DFT results

At the r²SCAN+SOC level, BaAgSn in P4/nmm, #129 shows a cell volume per atom of 32 Å³/atom.
At the DFT-PBEsol level, Ta8CuAuGa2 in P422, #89 shows a cell volume per atom of 17 Å³/atom.